compound, symmetry, method, RI at 589 nm (incl. excitons)
CdB₂SiO₆, "R-3, rhombohedral", HSE06+BSE, 1.877
Bi₂ScAlO₆, "R-3, rhombohedral", HSE06+BSE, 2.599